Computed values

PBE0-D3(BJ) predicts that the gas-phase reaction Al(OEt)3 → Al(OH)(OEt)2 + C2H4 (remark: not checked against measurements) has a ΔrH(298 K) of 64.0 kJ/mol and an entropy of reaction at 298 K and 1 bar of 167 J/(mol K). r2SCAN-D4//PBE0-D3(BJ) gives the gas-phase reaction Ga(NMe2)3 + NH3 → Ga(NH2)(NMe2)2 + HNMe2 (remark: not checked against measurements) a ΔrH(298 K) of 0.2 kJ/mol. r2SCAN-D4//ωB97X-D3(BJ) predicts that the gas-phase dissociative electron attachment e⁻ + WO2(OMe) → WO(OMe) + O⁻ (remark: not checked against measurements) has a thermochemical threshold at 0 K of 5.95 eV. HSE06 on r2SCAN geometries predicts that a Ga atom (neighbours O at 1.81, 1.84 and 1.86 Å; nearest metal Zn at 2.88 Å; 1.84 Å from the defect) with the most spin in its sphere at an O vacancy (charge +1; the missing O was bonded to 1 Ga and 3 Zn; nearest metals Ga at 1.8 Å, Zn at 1.9 Å, Zn at 2.4 Å, Zn at 2.4 Å and Zn at 3.3 Å) in amorphous mixed oxide of indium, gallium and zinc in the atomic proportions 2:1:3 (remark: a learned potential made the glass; it may ionize in a larger cell; this form is never the stable one in HSE06) has a s contribution to the local spin moment in the PAW sphere of 0.050 electrons, a p-orbital spin population in the atom's PAW sphere of 0.076 electrons and an on-site d spin population (PAW sphere) of 0.014 electrons.